Calculated properties

- Co3Al2Si (space group P4/mmm), no spin: RPA@PBEsol (remark: doubtful: it includes the strain energy of another functional's geometry) total energy with respect to the ferromagnetically initialised solution 29.67 meV per Co atom
- V2RhPd (space group P4/mmm): hybrid DFT (HSE06) volume per atom 13.5 Å^3/atom